CdZnGe2As4 (space group I-4), -0.8% uniaxial strain along [001] by optPBE-vdW → mean atomic volume 25.3 Å3/atom